amorphous TiO2 with 4.1 OH/nm², tricarbonyl(trimethylenemethane)ruthenium adsorbed on a full inhibitor layer of acetylacetone (enol) (bound by Hacac + OH* → C5H7O2* + H2O; 2.0 per nm²), less one molecule per cell,, 1.46 nm² supercell | transition-state theory on r2SCAN+rVV10 (remark: not checked against measurements; one patch of a glass that a learned potential made; with estimated vibrations) | Arrhenius activation energy Ea,des for desorption of the intact molecule, T = 250 °C 0.67 eV | log10 of the attempt frequency for molecular desorption in s⁻¹ at 250 °C 17.6 | common logarithm of k_des in s⁻¹ for the molecularly adsorbed species leaving intact at 150 °C 9.5 | common logarithm of k_des in s⁻¹ for the molecularly adsorbed species leaving intact at 250 °C 11.1 | common logarithm of k_des in s⁻¹ for the molecularly adsorbed species leaving intact at 350 °C 12.1
amorphous indium gallium zinc oxide with an atomic ratio of In:Ga:Zn = 2:1:2, Zn atom (bonded to 4 O at 1.86 to 2.11 Å), pristine, quenched model 4 | r2SCAN meta-GGA (remark: such values missed their lab check; a learned potential made the glass) | ⁶⁷Zn NMR quadrupolar coupling parameter C_Q -24.4 MHz | asymmetry parameter of the nuclear quadrupole interaction 0.64
cyclo[CH(SiH3)CHCHCHCH]* → cyclo[CH(SiH2)CHCHCHCH]* + H* on the Si-terminated (111) surface of NiSi2 | harmonic transition-state theory on optB88-vdW//rev-vdW-DF2 (remark: the same calculation in rev-vdW-DF2 missed its lab check on barriers) | log10 of the forward rate constant in s⁻¹ at 200 °C -3.9 | log10 of the forward rate constant in s⁻¹ at 300 °C -1.1 | log10 of the forward rate constant in s⁻¹ at 400 °C 0.9 | log10 of the reverse rate constant in s⁻¹ at 300 °C, per site at unit coverages -4.4 | log10 of the reactive sticking probability at 300 °C -7.9
one Na atom on free-standing monolayer 1H-MoS2 with a vacancy of one Mo and all its six S neighbours | RPBE on r2SCAN+rVV10 geometries (remark: not checked against measurements; the empty opening is metastable; leaving the opening costs more) | out-of-plane migration barrier through the layer from the landing site 0.55 eV
amorphous indium gallium zinc oxide with an atomic ratio of In:Ga:Zn = 1:2:1, O atom (bonded to 2 In and 1 Ga; 2.76 Å from the defect) at an O vacancy holding two H (charge 0; as two H on metals; the missing O was bonded to 3 In; nearest metals In at 2.1 Å, In at 2.1 Å, In at 2.1 Å, Ga at 3.2 Å and Zn at 3.7 Å) | r2SCAN meta-GGA (remark: such values missed their lab check; a learned potential made the glass) | ¹⁷O QCC (C_Q) 4.79 MHz | asymmetry parameter of the nuclear quadrupole interaction 0.32
amorphous Ta2O5 with 4.7 OH/nm², reaction [C6H5N]H* + MoO2Cl2 → [C6H5N]MoOCl2(OH)* at a full inhibitor layer of aniline (bound by aniline + OH* → C6H6N* + H2O; 3.9 per nm²), cell footprint 1.27 nm², gas pressure set to 10 Pa | transition-state theory on HSE06-D3(BJ)//r2SCAN+rVV10 (remark: not checked against measurements; one patch of a glass that a learned potential made; the product can fall back, so it assumes a further step that takes 1 s; the slab has a lower form; with estimated vibrations) | log10 of the net turnover frequency in s⁻¹ at 250 °C, neglecting competing reactions -18.6 | log10 of the net turnover frequency in s⁻¹ at 400 °C, neglecting competing reactions -17.8 | log10 of the net turnover frequency in s⁻¹ at 550 °C, neglecting competing reactions -17.3
Br atom elimination from SiHF2Br upon gas-phase electron capture to leave the SiHF2⁻ anion | B2GP-PLYP-D3(BJ)//ωB97X-D3(BJ) (remark: not checked against measurements) | reaction threshold energy from thermochemistry at 0 K 2.55 eV
gaseous GaMe(NMe3), name: methyl(trimethylamine)gallium | ωB97M-V//ωB97X-D3(BJ) (remark: not checked against measurements) | ionisation energy (vertical) 6.89 eV | IE_ad 6.40 eV
zinc(II) selenide, Ni_Zn center, chemical potentials referenced to the elemental phases | rev-vdW-DF2 with HSE06 band edges (remark: not checked against measurements) | defect formation enthalpy with the Fermi energy at midgap 1.73 eV | stable charge state q at midgap EF 0.00 e
α-quartz silicon dioxide (space group P3221), Cu_i center, charge +2, spin 1/2, about C1 symmetry, nucleus: Cu with 4 O at 1.89 to 2.26 Å, part of the defect and with the most spin | r2SCAN on HSE06 geometries (remark: transition-metal guests' couplings missed their lab check; much of the isotropic part may be the PAW potential's error; the orbital term is left out, and may be large) | copper-63 isotropic hyperfine parameter 169 MHz
Si(100)-(2×1) with one Cl on each dimer atom and adsorbed AsH3, undissociated, 0.85 molecules/nm² | HSE06-D3//r2SCAN+rVV10 (remark: not checked against measurements) | adsorption energy (negative if bound) -0.20 eV
reaction Ru(EtCp)(dmpd)* + O* → Ru(cyclo[C(CHCH3)CHCHCHCH])(dmpd)* + OH* on Ru(0001), dmpd: 2,4-dimethylpentadienyl | rev-vdW-DF2 (remark: this method missed its lab check; an adsorbed state has a lower form, perhaps behind a barrier; no saddle, and the path may rise further) | peak energy of the proposed reaction pathway with respect to the separately adsorbed reactants 1.40 eV